AlIn2Ga2As5 in Cm was studied in HSE06, where its formation energy from the elements equals -0.44 eV/atom. Within SevenNet-l3i5 (machine-learned potential), AlNbHf2C4 in Pmmm, No. 47 is found to have a formation energy from the elements of -0.49 eV/atom. Within PET-OMat-S (machine-learned potential), Pb2TiHf3 in Fmm2, No. 42 is found to have a formation energy from the elements of 0.10 eV/atom. Within HSE06, Zn2GeSiSb4 in I-4, No. 82 is found to have a formation energy from the elements of -0.06 eV/atom. Within r2SCAN+rVV10, AuS2Cl in C2221, No. 20 (remark: doubtful: it includes the strain energy of another functional's geometry) is found to have a formation energy from the elements of -0.26 eV/atom. Within optB88-vdW, RuCoMn2Y2Ge4 in C222, No. 21 (remark: doubtful: it includes the strain energy of another functional's geometry) is found to have a formation energy from the elements of -0.55 eV/atom. Rh2Mn in C2/m, No. 12 was studied in SevenNet-0 (machine-learned potential) (remark: not the ground state), where its formation energy from the elements equals -0.11 eV/atom. BAl3AsSb3 in R3m, No. 160 was studied in HSE06, where its formation energy from the elements equals -0.08 eV/atom. Mo3C in Immm, No. 71 was studied in r2SCAN+rVV10, where its formation energy from the elements equals 0.01 eV/atom. BaCdO2 in P3121 was studied in HSE06, where its formation energy from the elements equals -1.82 eV/atom. Sn4SSe7 in P3m1, No. 156 was studied in optB88-vdW (remark: doubtful: it includes the strain energy of another functional's geometry), where its formation energy from the elements equals -0.29 eV/atom. Within LAK, SnSTe in F-43m (remark: doubtful: it includes the strain energy of another functional's geometry) is found to have a formation energy from the elements of -0.24 eV/atom. Within PET-OMAD-S (machine-learned potential), Mg7S2Se3Te2 in R3m, No. 160 is found to have a formation energy from the elements of -1.13 eV/atom. Within HSE06, Au4K6BrCl in I4/mmm, No. 139 is found to have a formation energy from the elements of -0.78 eV/atom. Li4RbCsBr6 in C2/m, No. 12 was studied in PET-MAD-S 1.6 (machine-learned potential), where its formation energy from the elements equals -1.93 eV/atom. Within r2SCAN, InY2SbO7 in Ama2, No. 40 is found to have a formation energy from the elements of -2.76 eV/atom. Within LDA, Co4Ni2AlIn5 in I4/mmm is found to have a formation energy from the elements of -0.11 eV/atom. Within optB88-vdW, AcCsSeTe in R3m, No. 160 is found to have a formation energy from the elements of -1.74 eV/atom. Ni2RhCa2 in Immm, No. 71 was studied in PBEsol, where its formation energy from the elements equals -0.23 eV/atom. Within WC, Ga2PdLaSi in Imm2, No. 44 (remark: doubtful: it includes the strain energy of another functional's geometry) is found to have a formation energy from the elements of -0.76 eV/atom. PtCu4 in C2/m, No. 12 was studied in LDA, where its formation energy from the elements equals -0.08 eV/atom. Within WC, HgMgBe2Se4 in I-4, No. 82 is found to have a formation energy from the elements of -0.75 eV/atom. LuGeNO2 in Imma, No. 74 was studied in PBEsol, where its formation energy from the elements equals -1.82 eV/atom. Within PET-OMAD-S (machine-learned potential), Mg4Sr2Ba2Si3Ge in I4mm, No. 107 is found to have a formation energy from the elements of -0.45 eV/atom. Within LDA, CdAlBiSe in R3m is found to have a formation energy from the elements of -0.27 eV/atom. Al4N3As in Pmm2 was studied in vdW-DF3-opt2 (remark: doubtful: it includes the strain energy of another functional's geometry), where its formation energy from the elements equals -1.09 eV/atom. InScO3 in Pnma, No. 62 was studied in HSE06, where its formation energy from the elements equals -2.55 eV/atom. Within r2SCAN, Cd2MgS3 in Immm, No. 71 is found to have a formation energy from the elements of -1.05 eV/atom. Within r2SCAN, defect chalcopyrite manganese gallium selenide (remark: doubtful: it includes the strain energy of another functional's geometry) is found to have a formation energy from the elements of -0.78 eV/atom. SnAcMgBr in R-3m, No. 166 was studied in r2SCAN+D3(BJ), where its formation energy from the elements equals -1.25 eV/atom. Hf2ZrSnSe8 in C2/m was studied in rVV10, where its formation energy from the elements equals -1.00 eV/atom. Cu3BaO4 in Cmmm, No. 65 was studied in r2SCAN+rVV10, where its formation energy from the elements equals -1.33 eV/atom.